Computed values

surface-hydroxylated m-HfO2(-111) (2.3 OH_t and 2.3 OH_br per nm²), C atom (in C12H14Hf; bonded to 3 C and Hf; C-C 1.41 to 1.49 Å, C-Hf 2.61 Å) of the adsorbed product of the step O-H* + O-Hf(MeCp)2(OMe)* → (O)2Hf(MeCp)2* + MeOH (earlier: Hf(MeCp)2Me(OMe) binds at O-H and loses Me as CH4), adsorbate coverage of 0.76 per nm² by r2SCAN ΔSCF on r2SCAN+rVV10 geometries (remark: not checked against measurements; the product may have lower forms) -> core-level C 1s binding-energy shift (relative to C bonded to 3 C and Hf in gaseous Hf(MeCp)2Me(OMe)) 0.14 eV, initial-state part of the C 1s shift (relative to C bonded to 3 C and Hf in gaseous Hf(MeCp)2Me(OMe)) 1.17 eV, final-state (screening) part of the C 1s shift (relative to C bonded to 3 C and Hf in gaseous Hf(MeCp)2Me(OMe)) -1.03 eV
CoSi2(111) (bare, Si-Co-Si termination), C atom (bonded to 2 O, and to Co of the surface) of intact adsorbed CO2, adsorbate coverage of 0.91 per nm² by RPBE ΔSCF on r2SCAN+rVV10 geometries (remark: not checked against measurements) -> C 1s CLS relative to C coordinated to 2 O in an isolated CO2 molecule, with the pre-adsorption surface work function added -5.61 eV
Mo(110), with half a layer of O in threefold hollows (2×1), C atom (in C2F3O2; bonded to 3 F and C) of reacted CF3COOH (split into C2F3O2 (on Mo) and H (on Mo)), coverage 0.89 per nm² by RPBE ΔSCF on r2SCAN+rVV10 geometries (remark: not checked against measurements; other products may be lower) -> vacuum-referenced C 1s binding-energy shift (work function of the adsorbate-free surface added) vs. gas-phase CF3COOH (C bonded to 3 F and C) -2.16 eV
a-SiO2 with F coverage of 4.1 nm⁻², C atom (in C2H4O; bonded to H, O and C, and to O of the surface) of reacted MeCHO (inserted into a surface Si-O bond), adsorbate coverage of 0.69 per nm² by PBEsol ΔSCF on r2SCAN+rVV10 geometries (remark: not checked against measurements; one small patch, and a learned potential made the glass; the surface is metastable, as it has a lower form; other products may be lower) -> core-level C 1s binding-energy shift (relative to C bonded to H, O and C in gaseous MeCHO) 0.32 eV
β-Si3N4(0001) with 6.0 F and 6.0 NH per nm², C atom (in C4H12HfO4; bonded to 3 H and O; C-O 1.39 Å; one of 3 alike) of reacted Hf(OMe)4 (turned into C4H12FHfO4 (with F from the slab, on Si)), coverage 0.67 per nm² by r2SCAN ΔSCF on r2SCAN+rVV10 geometries (remark: not checked against measurements; other products may be lower) -> C 1s core-level shift vs. C bonded to 3 H and O in gaseous hafnium tetramethoxide -0.61 eV, initial-state part of the C 1s shift (relative to C bonded to 3 H and O in gaseous Hf(OMe)4) 0.23 eV, final-state (screening) part of the C 1s shift (relative to C bonded to 3 H and O in gaseous Hf(OMe)4) -0.84 eV
(0001) face of ruthenium with 25% of its hcp hollows filled by oxygen in a 2×2 superstructure, C atom (bonded to 2 O and C) of intact adsorbed EtCOOH, adsorbate coverage of 0.99 per nm² by PBEsol ΔSCF on r2SCAN+rVV10 geometries (remark: not checked against measurements) -> shift in carbon 1s binding energy from that of C bonded to 2 O and C in propionic acid vapor, once the pre-adsorption surface work function is added -2.08 eV
pristine Rh(111), C atom (in C4H9S; bonded to 2 H and 2 C; one of 2 alike) of reacted BuSH (split into C4H9S (on Rh) and H (on Rh)), adsorbate coverage of 1.01 per nm² by PBEsol ΔSCF on r2SCAN+rVV10 geometries (remark: not checked against measurements; other products may be lower) -> core-level C 1s binding-energy shift (relative to C bonded to 2 H and 2 C in gaseous BuSH, 1.52 and 1.53 Å from its heavy neighbours, after adding the adsorbate-free surface's work function) -1.13 eV
diamond cubic Si, C_Si–Bi_Si, charge +1, atom: C with 3 Si at 1.99 Å and 1 Bi at 2.40 Å, part of the defect by PBEsol ΔSCF on r2SCAN geometries (remark: such values missed their lab check; one k-point can split like atoms by about 0.3 eV; less sure, as charge may have moved towards the hole) -> ΔEB(C 1s) relative to C_Si (q = 0) 0.23 eV
bare C54-TiSi2(001), C atom (bonded to 3 H and N; one of 6 alike) of intact adsorbed HfCp(NMe2)3, coverage 0.64 per nm² by r2SCAN ΔSCF on r2SCAN+rVV10 geometries (remark: not checked against measurements; the thin slab distorts; the surface is metastable, as it has a lower form; partly dissociated, with a bond stretched by over 18%; the hole is probably overscreened in this small cell; a charge-transfer final state, so the main line may lie higher) -> C 1s XPS chemical shift vs. gas-phase Hf(C5H5)[N(CH3)2]3 (C bonded to 3 H and N) after adding the surface's pre-adsorption work function -0.95 eV, final-state (screening) part of the C 1s shift (relative to C bonded to 3 H and N in gaseous HfCp(NMe2)3, after adding the adsorbate-free surface's work function) -1.49 eV
4H-SiC, V_C–N_C, 4H polytype, charge -1, on the C site with 4 Si at 1.89 Å and the C site with 4 Si at 1.88 to 1.90 Å, atom: C with 4 Si at 1.84 to 1.89 Å, 3.2 Å from the defect by HSE06 ΔSCF on r2SCAN geometries (remark: such values missed their lab check) -> C 1s BE shift referenced to the same crystallographic site in the pristine host -0.66 eV, C 1s core-level shift with respect to the site-averaged pristine bulk value -0.64 eV
Ir(111) with one fcc-bound O atom per four top-layer Ir atoms (2×2 periodicity), C atom (bonded to 2 C and N, and to Ir of the surface) of intact adsorbed aniline, adsorbate coverage of 0.98 per nm² by RPBE ΔSCF on r2SCAN+rVV10 geometries (remark: not checked against measurements; a bond of the surface opens) -> core-level C 1s binding-energy shift (relative to C bonded to N and 2 C in gaseous aniline, after adding the adsorbate-free surface's work function) 0.00 eV
pristine Cu(111), C atom (bonded to H and 2 C; one of 3 alike) of intact adsorbed benzaldehyde, adsorbate coverage of 1.14 per nm² by r2SCAN ΔSCF on r2SCAN+rVV10 geometries (remark: not checked against measurements) -> core-level C 1s binding-energy shift (relative to C bonded to H and 2 C in gaseous benzaldehyde, 1.39 and 1.39 Å from its heavy neighbours, after adding the adsorbate-free surface's work function) -1.64 eV, initial-state part of the C 1s shift (relative to C bonded to H and 2 C in gaseous benzaldehyde, 1.39 and 1.39 Å from its heavy neighbours, after adding the adsorbate-free surface's work function) 1.51 eV, final-state (screening) part of the C 1s shift (relative to C bonded to H and 2 C in gaseous benzaldehyde, 1.39 and 1.39 Å from its heavy neighbours, after adding the adsorbate-free surface's work function) -3.15 eV
pristine Al(111), C atom (bonded to 3 H and O) of intact adsorbed MeOH, adsorbate coverage of 0.91 per nm² by RPBE ΔSCF on r2SCAN+rVV10 geometries (remark: not checked against measurements) -> core-level C 1s binding-energy shift (relative to C bonded to 3 H and O in gaseous MeOH, after adding the adsorbate-free surface's work function) -1.41 eV
bare a-InGaZnO4, C atom (in CF; bonded to F, and to O and Ga of the surface) of reacted CF2 (split into CF (on Ga and O) and F (on Ga and Zn)), adsorbate coverage of 0.86 per nm² by r2SCAN ΔSCF on r2SCAN+rVV10 geometries (remark: not checked against measurements; one small patch, and a learned potential made the glass; other products may be lower; less sure, as electrons probably drifted into a level that the hole pulls down) -> EB(C 1s) − EB(C 1s of C bonded to 2 F in gas-phase CF2) -3.16 eV, core-hole screening part of the C 1s CLS relative to C coordinated to 2 F in an isolated CF2 molecule -3.86 eV
SiO2/4H-SiC structure with polar interfaces, C atom (bonded to 1 C at 1.37 Å and 2 Si at 1.79 to 1.80 Å; bonded to the added C; 3.3 Å into the 4H-SiC from the interface at the Si face (0001) of 4H-SiC) at interstitial C (charge 0; spin moment 2 μB; 4.2 Å into the 4H-SiC from the interface at the Si face (0001) of 4H-SiC) in a stack by HSE06 ΔSCF (remark: atoms' shifts narrowly missed their lab check; one small model of the interface; the mean of any spin-split line) -> C 1s chemical shift relative to the same atom in the absence of the defect -0.36 eV
hydroxylated α-Al2O3(0001) (15.3 bridging OH/nm²), C atom (in C9H24HfN3; bonded to 3 H and N; one of 3 alike) of the adsorbed product of the step O-H* + Hf(NEtMe)4 → O-Hf(NEtMe)3* + HNEtMe, adsorbate coverage of 0.73 per nm² by PBEsol ΔSCF on r2SCAN+rVV10 geometries (remark: not checked against measurements; the product may have lower forms) -> carbon 1s core-level shift (CLS) from the C site with 3 H and one N as nearest neighbours in an isolated Hf(NEtMe)4 molecule -1.45 eV
pristine Pt(111), C atom (in C9H9O3Ru; bonded to 2 H, C and Ru; C-C 1.43 Å, C-Ru 2.18 Å) of the adsorbed product of the step Ru(dmbd)(CO)3 → C9H9O3Ru* + H* (Ru(dmbd)(CO)3 dissociates at a C-H bond of one of the diene's methyls; dmbd = 2,3-dimethylbutadiene), adsorbate coverage of 0.94 per nm² by PBEsol ΔSCF on r2SCAN+rVV10 geometries (remark: not checked against measurements; the program warned about the relaxation's electronic state; the product may have lower forms; a charge-transfer final state, so the main line may lie higher) -> core-level C 1s binding-energy shift (relative to C bonded to 2 H, C and Ru in gaseous Ru(dmbd)(CO)3, after adding the adsorbate-free surface's work function) -0.09 eV
bare Ge(100) p(2×2) surface with tilted dimers, C atom (bonded to H and 2 C; one of 3 alike) of intact adsorbed pyridine, adsorbate coverage of 0.78 per nm² by r2SCAN ΔSCF on r2SCAN+rVV10 geometries (remark: not checked against measurements; less sure, as electrons probably drifted into a level that the hole pulls down) -> core-level C 1s binding-energy shift (relative to C bonded to H and 2 C in gaseous pyridine, 1.39 and 1.39 Å from its heavy neighbours) -0.37 eV, final-state (screening) part of the C 1s shift (relative to C bonded to H and 2 C in gaseous pyridine, 1.39 and 1.39 Å from its heavy neighbours) -2.06 eV
bare InP (110) substrate, C atom (in CH3; bonded to 3 H, and to In of the surface) of reacted GaMe3 (split into C2H6Ga (on P) and CH3 (on In)), adsorbate coverage of 0.68 per nm² by HSE06 ΔSCF on r2SCAN+rVV10 geometries (remark: not checked against measurements; other products may be lower) -> C 1s core-level shift (CLS) referenced to C with 3 H and one Ga as bonded neighbors in the free TMGa molecule -1.71 eV
bare RuAl (110) substrate, C atom (bonded to 2 H, C and Zn, and to Ru of the surface; one of 2 alike) of intact adsorbed ZnEt2, adsorbate coverage of 1.00 per nm² by PBEsol ΔSCF on r2SCAN+rVV10 geometries (remark: not checked against measurements; at best metastable, as a reacted form is lower) -> core-level C 1s binding-energy shift (relative to C bonded to 2 H, C and Zn in gaseous ZnEt2, after adding the adsorbate-free surface's work function) -1.00 eV